According to EV93, SnGe5 (P21/m) has an electronic DOS in a window of about ±0.4 eV centered on the Fermi energy of 0.042 states/eV per atom.
At the DFT-r2SCAN level, Pt2PdSi4 (R-3m) shows an electronic DOS in a window of about ±0.4 eV centered on the Fermi energy of 0.293 states/eV per atom.
At the BEEF-vdW level, Pd substituting for Au in La6Ir2CoAu (R3) (1 in 4) shows an electronic DOS in a window of about ±0.4 eV centered on the Fermi energy of 0.808 states/eV per atom.
At the vdW-DF2 level, Y6AsS5 (C2/m) shows an electronic DOS in a window of about ±0.4 eV centered on the Fermi energy of 0.425 states/eV per atom.
At the DFT-HSE06 level, the neutral N interstitial in Mo7V2 (P-3m1) (36-atom supercell) shows an electronic DOS in a window of about ±0.4 eV centered on the Fermi energy of 0.413 states/eV per atom.
According to DFT-r2SCAN, a neutral Rh vacancy in Ca2Rh6B (Fm-3m) (36-atom cell) has an electronic DOS in a window of about ±0.4 eV centered on the Fermi energy of 0.761 states/eV per atom.
According to r²SCAN+SOC, a neutral Pd vacancy in AlPdPt2 (P4/mbm) (32-atom supercell) has an electronic DOS in a window of about ±0.4 eV centered on the Fermi energy of 0.530 states/eV per atom.
According to OFR2, Zr2N (P-3m1) has an electronic DOS in a window of about ±0.4 eV centered on the Fermi energy of 0.771 states/eV per atom.